Simulation summary

| compound | symmetry | system | method | remark | result |
|---|---|---|---|---|---|
| alpha-quartz silica | - | defect pair of substitutional hafnium on the silicon site and the oxygen vacancy (HfSi–VO), +1 charge state, S = 1/2, symmetry close to C1 | PBEsol on HSE06 geometries | this charge is never the stable one | sum of Hf atomic spin populations 0.28 electrons; sum of O atomic spin populations 0.30 electrons; sum of Si atomic spin populations 0.42 electrons |
| H/Al(100) with 25.1 H atoms nm⁻² adsorbed on the originally clean surface | - | 1.27 nm^2 surface supercell | RPBE//r²SCAN+rVV10 | a rebuilt layer, which a real surface needn't reach; r2SCAN+rVV10 missed its lab check on level shifts | work function 4.25 eV; Δφ vs. the unmodified surface 0.02 eV |
| solid Cu(C13H25N2)(C8H18Si2) (C13H25N2 has SMILES CC(=CC(C)=NCC(C)C)[N-]CC(C)C, C8H18Si2 has SMILES C[Si](C)(C)C#C[Si](C)(C)C) | - | molecular solid, space group: P-1, formula units per primitive cell: 2 | r²SCAN-D4//rev-vdW-DF2 | the same calculation in rev-vdW-DF2 missed its lab check on differences between like compounds | static energy of sublimation ΔE_sub, phonons and molecular vibrations excluded 128.5 kJ/mol; latent heat of sublimation at 298 K 124.8 kJ/mol; D4 vdW part of the vibrationless sublimation energy 92.5 kJ/mol |
| 180° wall with an (110) wall plane in the polar o-phase (Pca2_1) of HfO2 | - | with the tetragonal pattern reversed and the polar layers in register | r²SCAN+rVV10 | - | average bond length of Hf in the domain interior 2.143 Å; d_mean(Hf) at the domain wall 2.143 Å; mean hafnium bond length at the transition state of the moving domain wall 2.172 Å |
| SiH3Cl* on Si-terminated NbSi2(10-12) | - | - | r²SCAN+rVV10//rev-vdW-DF2 | the same calculation in rev-vdW-DF2 missed its lab check; some starts fell apart, so it may be short-lived | energy of adsorption (negative = exothermic) -1.03 eV; energy of formation from SiH4(g), HCl(g) and H2(g) -1.82 eV |
| low-density a-InGaZnO4 (ρ = 4.75 g/cm³) | - | Ga atom (bonded to 4 O at 1.78 to 1.91 Å), defect-free, melt-quenched sample 8 | r²SCAN with semicore states | such values missed their lab check; a learned potential made the glass | ⁷¹Ga quadrupole coupling C_Q (eQV_zz/h) 29.3 MHz |
| alpha-Al2O3 | R-3c | Y on Al's site, charge +1, spin 1/2, about C1 symmetry, nucleus: O with 4 Al at 1.87 to 2.01 Å, 2.49 Å from the atom with the most spin | PBEsol on HSE06 geometries | the sign means little, as η is near 1 | nuclear quadrupole coupling constant of ¹⁷O 1.06 MHz |
| bare Mo(110) surface | - | tetrakis(dimethylamido)hafnium adsorbed on a full inhibitor layer of aniline (bound by aniline → C6H6N* + ½ H2; 2.6 per nm²), 1.54 nm² supercell, gas pressure 10 Pa | transition-state theory on r²SCAN+rVV10 | not checked against measurements; with estimated vibrations | log10 θ_eq of the intact molecule at 250 °C, neglecting reactions -7.5 |
| wurtzite Zn0.67Mg0.33O doped with 8.33% Sr on the cation sites | - | σ = 0, single SQS configuration, Zn28Mg16Sr4O48 | r²SCAN | not checked against measurements | cell length a 3.311 Å; c-axis lattice parameter 5.217 Å |
| isolated system of one neutral germanium atom and one neutral platinum atom | - | lowest state found, E(AB) − E(A) − E(B) | scalar-relativistic Hartree-Fock | not checked against measurements; lacks spin-orbit coupling, which matters here | interaction energy ΔE_int at 1 Å 197.9 eV; interaction energy ΔE_int at 1.1 Å 125.1 eV; interaction energy ΔE_int at 1.2 Å 78.10 eV; interaction energy ΔE_int at 1.3 Å 48.40 eV; interaction energy ΔE_int at 1.4 Å 29.37 eV; interaction energy ΔE_int at 1.5 Å 17.30 eV |
| amorphous organosilicate dielectric (SiCOH) containing one -CH3 group per silicon atom (simulated as Si22C22O33H66) | - | reaction Si-O + NH3 → Si-NH2 + H-O of one molecule with one Si-O bond, at the product geometry following scission of a representative 1.63 Å bond in a 148° Si–O–Si linkage, attacked Si originally attached to 3 O and 1 C, leaving-group O to 2 Si | r²SCAN+rVV10 | the glass is a bond-switching model | Bader charge on the attacked Si atom 3.12 e; QTAIM charge of the leaving O atom -1.51 e; Bader charge on the N atom of the molecule -1.58 e; atoms-in-molecules (AIM) net charge of the transferred hydrogen 0.66 e |
| wurtzite cadmium selenide | P6_3mc | substitutional silicon on the selenium site (SiSe), optimal growth conditions for doping, Si at 0 eV and Se at -1.45 eV on a chemical-potential scale where the pure elements are 0 | r²SCAN+rVV10 with HSE06 band edges | not checked against measurements | defect formation energy at the valence band maximum (q = +3) 1.28 eV; defect formation energy at the valence band maximum (q = +2) 1.56 eV; defect formation energy at the valence band maximum (q = +1) 2.21 eV; defect formation energy at the valence band maximum (q = 0) 2.77 eV; defect formation energy at the valence band maximum (q = -1) 3.85 eV; defect formation energy at the valence band maximum (q = -2) 5.59 eV |
| gas-phase reaction P(iPr)3 → PH(iPr)2 + propene | - | - | ωB97M(2)//PBE0-D3(BJ) | not checked against measurements | H_TS − H_reactants at 298 K, single step 301.2 kJ/mol |
| bare Cu(111) versus α-cristobalite SiO2(101) with 4.9 Cl per nm² | - | initial uptake of HfCl4 with no inhibitor, precursor pressure at the surface 10 Pa | transition-state theory on optB88-vdW//r²SCAN+rVV10 (no better than guessing on published processes) | r2SCAN+rVV10 missed its lab check on sticking probabilities; first steps on ideal surfaces, not a film's selectivity; the limits are for a further step that takes 1 s or no time; this approach missed its lab check on selectivity | lower limit of log10 of the uptake rate on Cu(111) over that on chlorinated cristobalite (150 °C) 21.3; lower limit of log10 of the uptake rate on Cu(111) over that on chlorinated cristobalite (250 °C) 15.1; lower limit of log10 of the uptake rate on Cu(111) over that on chlorinated cristobalite (350 °C) 10.9; upper limit of log10 of the uptake rate on Cu(111) over that on chlorinated cristobalite (150 °C) 35.3; upper limit of log10 of the uptake rate on Cu(111) over that on chlorinated cristobalite (250 °C) 31.8; upper limit of log10 of the uptake rate on Cu(111) over that on chlorinated cristobalite (350 °C) 29.4 |
| freestanding (001)-oriented tetragonal Hf0.5Zr0.5O2 (P42/nmc) thin film with a thickness of 6 cation layers | - | indices defined for lattice constants 3.6, 3.6, 5.2 Å, hafnium and zirconium occupying alternate planes, double-sided adsorption with 3 H2O per side in a 26 Å² cell | PBEsol on r²SCAN+rVV10 geometries | not checked against measurements | energy of the parent bulk crystal relative to the bulk monoclinic (P21/c) phase 106.7 meV per cation |
| SiO2-capped Si0.75Ge0.25(110) pseudomorphically strained to silicon | - | Si atom (bonded to 3 Si at 2.34 to 2.38 Å; 2.3 Å from the defect's centre; 2.5 Å into the Si0.75Ge0.25 from the interface) at a Si vacancy (charge -1; spin moment 1 μB; 4.5 Å into the Si0.75Ge0.25 from the interface) in a stack | r²SCAN ΔSCF on HSE06 geometries | atoms' shifts narrowly missed their lab check; one small model of the interface; the mean of any spin-split line; the frozen core made Si's shifts 12% too large in test molecules | ΔE_B(Si 2p) relative to the same atom in the defect-free system -1.38 eV |
| the reaction CCHCHCHC* → CCHCHCC* + H* on Al/Sc-terminated Al3Sc(111) | - | - | optB88-vdW//rev-vdW-DF2 | not checked against measurements | ΔE_rxn (species adsorbed separately) 0.42 eV |
| gaseous PdMe | - | name: methylpalladium | ωB97M-V//ωB97X-D3(BJ) | - | cation energy change on optimisation from the neutral molecule's geometry -0.11 eV; anion relaxation energy (E_relaxed − E_neutral geometry) 0.00 eV |
| amorphous 5:1:6 indium-gallium-zinc oxide | - | O atom (bonded to 2 In and 2 Zn; 2.41 Å from the defect) at interstitial H (charge +1; as a hydroxyl; nearest metals Zn at 2.4 Å, Zn at 2.6 Å, In at 2.7 Å, In at 2.9 Å and Zn at 3.0 Å) | LAK on r²SCAN geometries | such values missed their lab check; a learned potential made the glass | ¹⁷O NMR quadrupolar coupling parameter C_Q -3.85 MHz |
| acid hydrolysis of the Si–C bond in the low-k organosilicate cluster model Si(CH3)2(OH)-CH3 by aqueous H3O⁺ | - | dissociative reaction path, 1 M etchant, 3 added explicit waters | r²SCAN-D4/SMD//B3LYP-D4 | this method missed its lab check; probably too high, as the hydronium must stay beside the bond | Gibbs energy change ΔG for forming the prereaction complex from the separated reactants at 25 °C 24.5 kJ/mol; Gibbs energy of the first transition state relative to the separated reactants (Si-C breaks and 2 H transfers, 25 °C) 144.7 kJ/mol; Gibbs energy of the first intermediate relative to the separated reactants (with the bond broken and nothing in its place, 25 °C) 109.5 kJ/mol; G_rel of Int2 (bond cleaved without replacement, T = 25 °C, isolated reactants as zero) 106.2 kJ/mol; relative free energy of the product complex (PC) at 25 °C, with the sum of the isolated reactants set to zero -73.8 kJ/mol |
| aqueous [Ru(HO2)(H2O)5]³⁺ | - | octahedral, triplet, ligand bound by 1 O, protonated at O; ligand, in any protonation state: peroxide | B3LYP-D4/C-PCM with no outer waters | a structure keeps a stray imaginary mode; a ligand is largely a radical, so the oxidation state is only formal | Ru–O(ligand) distance 1.934 Å; minimum Ru–O(H2O) bond distance 2.014 Å; longest Ru–O(aqua) distance 2.086 Å |
| gaseous MoCl4Br | - | name: bromotetrachloromolybdenum | ωB97X-D3(BJ) | - | maximum Cl-Mo-Cl angle 171 ° |
| OH⁻ + La DEA channel of gaseous La(OH) | - | - | B2GP-PLYP-D3(BJ)//ωB97X-D3(BJ) | not checked against measurements; spin-contaminated; an atom's spin-orbit lowering may be too small | thermochemical threshold at 0 K 3.67 eV |
| amorphous AlF3 | - | reaction AlBr2* + F* + HBr(g) → AlBr3* + HF(g) at a top Al atom (originally bonded to 5 F), 1.39 nm^2 surface supercell | RPBE//r²SCAN+rVV10 | not checked against measurements; a state may be metastable; one site of one small amorphous model | energy of reaction for ligand uptake 1.27 eV |